According to PBE0-D3(BJ)/SMD//B3LYP-D4, the aqueous cleavage of the Ge-Ge bond of Ge(OGeH3)(GeH3)2-GeH3 (a cluster model of germanium under its native oxide) by water (3 further explicit waters, in pure water, associative path) (remark: this method missed its lab check; ωB97M-V's barriers for Ge and SiGe are far above those from measured etch rates) has an effective activation Gibbs energy at 25 °C (maximum rise above the lowest preceding minimum, reactants included) of 139.0 kJ mol⁻¹ and a decadic logarithm of the Eyring–Polanyi rate per bond in s⁻¹ at 25 °C in neat water of -11.6.
According to PBE0-D3(BJ)/SMD//B3LYP-D4, the wet-etch step in which H₃PO₄ in water breaks the Si-O bond of the SiO₂ cluster model Si(OH)₃-OSiH₃ (4 further explicit waters, etchant at 1 mol/L, associative path) (remark: this method missed its lab check) has an effective activation Gibbs energy at 25 °C (maximum rise above the lowest preceding minimum, reactants included) of 62.1 kJ mol⁻¹ and a log10(k_Eyring/s⁻¹) per bond at 25 °C with 1 mol/L etchant of 1.9.
At the LC-ωPBE-D3(BJ)/SMD//B3LYP-D4 level, the aqueous cleavage of the Zn-O bond of Zn(OH)(H2O)2-OZn(OH)(H2O)2 (a cluster model of an oxide of In, Ga, Zn or Sn, such as IGZO or ITO) by HO2⁻ (keeping its O-O bond) (3 further explicit waters, etchant at 1 mol/L, a path on which the metal first binds the new group) (remark: this method missed its lab check; the metal has fewer neighbors than in many solids, so may react far more easily than its film; the metal may hold too few waters; ωB97M-V's barriers on metals are below measured ones; forms with a further bridge, which can be much lower, were left out) shows an effective activation Gibbs energy at 25 °C (maximum rise above the lowest preceding minimum, reactants included) of 30.6 kJ mol⁻¹ and a log10(k_Eyring/s⁻¹) per bond at 25 °C with 1 mol/L etchant of 7.4.
According to r2SCAN-D4/SMD//B3LYP-D4, the aqueous cleavage of the Si-N bond of Si(NH2)2(OH)-NHSiH3 (a cluster model of silicon nitride) by HF2⁻ (6 further explicit waters, etchant at 1 mol/L, associative path) (remark: this method missed its lab check; probably overstates the barrier, as another protonated group would leave first; a lower path may exist; ωB97M-V's Si-N barriers are far below those from measured etch rates) has an effective activation Gibbs energy at 25 °C (maximum rise above the lowest preceding minimum, reactants included) of 51.4 kJ mol⁻¹ and a log10(k_Eyring/s⁻¹) per bond at 25 °C with 1 mol/L etchant of 3.8.
At the ωB97M-V/C-PCM//B3LYP-D4 level, aqueous HO₂⁻ etching of the Ti-N bond in TiF₃-NH₂, the O-O bond of the etchant unbroken (cluster model of oxidised TiN_x surfaces) (3 further explicit waters, etchant at 1 mol/L, an alternative to the lowest path found, a path on which the metal first binds the new group) (remark: this method missed its lab check; the metal has fewer neighbors than in many solids, so may react far more easily than its film; the metal may hold too few waters; ωB97M-V's barriers on metals are below measured ones) shows an effective activation Gibbs energy at 25 °C (maximum rise above the lowest preceding minimum, reactants included) of 37.7 kJ mol⁻¹.
According to ωB97M-V/SMD//B3LYP-D4, Si–O bond cleavage in Si(OSiH₃)₂(OH)-OH (SiO₂ cluster model) by HF with HCl in aqueous solution (3 further explicit waters, etchant at 1 mol/L, its parts already together, associative path) (remark: this method missed its lab check) has an effective activation Gibbs energy at 25 °C (maximum rise above the lowest preceding minimum, reactants included) of 57.4 kJ mol⁻¹ and a log10 of the Eyring rate constant per bond (s⁻¹) at 25 °C and 1 M preassociated etchant of 2.7.
According to ωB97M-V/SMD//B3LYP-D4, the aqueous reaction Si(NH₂)(OH)₂-N(SiH₃)₂ + H₂PO₄⁻ (Si–N scission, SiN_x cluster model) (3 further explicit waters, etchant at 1 mol/L, associative path) (remark: this method missed its lab check; probably overstates the barrier, as another protonated group would leave first; ωB97M-V's Si-N barriers are far below those from measured etch rates) has an effective activation Gibbs energy at 25 °C (maximum rise above the lowest preceding minimum, reactants included) of 39.7 kJ mol⁻¹ and a log10(k_Eyring/s⁻¹) per bond at 25 °C with 1 mol/L etchant of 5.8.
At the ωB97M-V/C-PCM//B3LYP-D4 level, the aqueous cleavage of the Si-H bond of SiH2(SiH3)-H (a cluster model of silicon) by water (helped by NH3) (3 further explicit waters, etchant at 1 mol/L, associative path) (remark: this method missed its lab check) shows an effective activation Gibbs energy at 25 °C (maximum rise above the lowest preceding minimum, reactants included) of 92.8 kJ mol⁻¹ and a log10(k_Eyring/s⁻¹) per bond at 25 °C with 1 mol/L etchant of -3.5.
At the r2SCAN-D4/SMD//B3LYP-D4 level, the aqueous cleavage of the Ti-O bond of Ti(OH)3-OTi(OH)3 (a cluster model of TiO2) by water (helped by NH3) (3 further explicit waters, etchant at 1 mol/L, hydrolysis) (remark: this method missed its lab check; B3LYP-D4 and ωB97M-V disagree, so the saddle may be misplaced; the metal has fewer neighbors than in many solids, so may react far more easily than its film; the metal may hold too few waters; ωB97M-V's barriers on metals are below measured ones; forms with a further bridge, which can be much lower, were left out) shows an effective activation Gibbs energy at 25 °C (maximum rise above the lowest preceding minimum, reactants included) of 33.9 kJ mol⁻¹ and a log10(k_Eyring/s⁻¹) per bond at 25 °C with 1 mol/L etchant of 6.8.
According to LC-ωPBE-D3(BJ)/SMD//B3LYP-D4, the reaction of HCl with the zirconium silicate model compound Zr(OSiH₃)₂(OH)-OSiH₃ to break the Zr–O bond under aqueous conditions (3 further explicit waters, etchant at 1 mol/L, its parts already together, an alternative to the lowest path found, a path on which the metal first binds the new group) (remark: this method missed its lab check; the metal has fewer neighbors than in many solids, so may react far more easily than its film; the metal may hold too few waters; ωB97M-V's barriers on metals are below measured ones; forms with a further bridge, which can be much lower, were left out) has an effective activation Gibbs energy at 25 °C (maximum rise above the lowest preceding minimum, reactants included) of 98.7 kJ mol⁻¹.
At the PBE0-D3(BJ)/SMD//B3LYP-D4 level, the cleavage by aqueous H₃PO₄ of the Si–N bond of SiF₂-NH in cyclic SiF₂NH(SiH₂NH), a cluster model for silicon nitride (3 further explicit waters, etchant at 1 mol/L, an alternative to the lowest path found, associative path) (remark: this method missed its lab check; ωB97M-V's Si-N barriers are far below those from measured etch rates) shows an effective activation Gibbs energy at 25 °C (maximum rise above the lowest preceding minimum, reactants included) of 32.9 kJ mol⁻¹.
At the PBE0-D3(BJ)/SMD//B3LYP-D4 level, aqueous Si-O scission with F⁻ as the etching species (Si(OH)₂F-OSiH₃ cluster for SiO₂) (no further explicit waters, etchant at 1 mol/L, associative path) (remark: this method missed its lab check; with so few waters the barrier may be far off) shows an effective activation Gibbs energy at 25 °C (maximum rise above the lowest preceding minimum, reactants included) of 65.2 kJ mol⁻¹ and a log10(k_Eyring/s⁻¹) per bond at 25 °C with 1 mol/L etchant of 1.4.